Simulation summary

wurtzite GaN [P63mc], Na on Ga's site, net spin 1 μB at charge -1 and 0 μB at charge -2 by HISS (remark: such values missed their lab check) => emission FWHM at 0 K for electron capture in charge state -1 0.45 eV, emission FWHM at 0 K for hole capture in charge state -2 0.42 eV
diamond cubic Si [Fd-3m], interstitial H, net spin 0 μB at charge +1 and 1 μB at charge 0 by HISS (remark: one charge is never the lowest (negative U); such values missed their lab check) => emission FWHM at 0 K for electron capture in charge state +1 0.10 eV, emission FWHM at 0 K for hole capture in charge state 0 0.11 eV
β-Si3N4, Ta(Si), net spin 0 μB at charge +1 and 1 μB at charge 0 by r2SCAN meta-GGA (remark: such values missed their lab check) => emission FWHM at 0 K for electron capture in charge state +1 0.49 eV, emission FWHM at 0 K for hole capture in charge state 0 0.51 eV
monoclinic HfO2 [No. 14], P(O), on the O site with 3 Hf neighbours at a mean 2.08 Å, net spin 0 μB at charge +7 and 1 μB at charge +6 by r2SCAN meta-GGA (remark: it has rearranged away from the named sites; one charge is never the lowest (negative U); an unsure charge correction; such values missed their lab check) => emission FWHM at 0 K for electron capture in charge state +7 0.40 eV
zinc-blende SiC, V(Si), net spin 0 μB at charge 0 and 1 μB at charge -1, in a metastable form at charge -1 by r2SCAN meta-GGA (remark: the spin is unsure; may be a broken-symmetry spin state; such values missed their lab check) => emission FWHM at 0 K for hole capture in charge state -1 0.31 eV
quartz (SiO2) [No. 154], Sc(Si), net spin 1 μB at charge 0 and 0 μB at charge -1 by DD-r2SCAN (remark: such values missed their lab check) => emission FWHM at 0 K for electron capture in charge state 0 0.73 eV, emission FWHM at 0 K for hole capture in charge state -1 0.66 eV
InGaZnO4 [P2/m], Hg on Ga's site, with its cations ordered, net spin 1 μB at charge 0 and 0 μB at charge -1 by DD-r2SCAN (remark: such values missed their lab check) => emission FWHM at 0 K for electron capture in charge state 0 0.47 eV, emission FWHM at 0 K for hole capture in charge state -1 0.42 eV
Ge-I, Bi(Ge)-V(Ge) associate, net spin 1 μB at charge 0 and 2 μB at charge -1 by HSE06 hybrid DFT (remark: the spin is unsure; depends on the cell's size; such values missed their lab check) => emission FWHM at 0 K for electron capture in charge state 0 0.04 eV, emission FWHM at 0 K for hole capture in charge state -1 0.03 eV
m-ZrO2, W(Zr), net spin 0 μB at charge +2 and 1 μB at charge +1 by HSE06 hybrid DFT (remark: such values missed their lab check) => emission FWHM at 0 K for electron capture in charge state +2 0.57 eV
c-In2O3, Cu(In), on the In site with 6 O neighbours at a mean 2.19 Å, net spin 2 μB at charge 0 and 1 μB at charge -1, in a metastable form at charge 0 by r2SCAN meta-GGA (remark: the host also self-traps holes; such values missed their lab check) => emission FWHM at 0 K for hole capture in charge state -1 0.39 eV
zinc-blende SiGe [F-43m], Mn on Si's site, an ordered alloy, net spin 2 μB at charge +1 and 3 μB at charge 0 by HISS (remark: may be a broken-symmetry spin state; such values missed their lab check) => emission FWHM at 0 K for electron capture in charge state +1 0.11 eV
beta-Ga2O3 [No. 12], Ag(Ga), on the Ga site with 6 O neighbours at a mean 2.00 Å, net spin 2 μB at charge 0 and 1 μB at charge -1 by HSE06 hybrid DFT (remark: the host also self-traps holes; such values missed their lab check) => emission FWHM at 0 K for hole capture in charge state -1 0.50 eV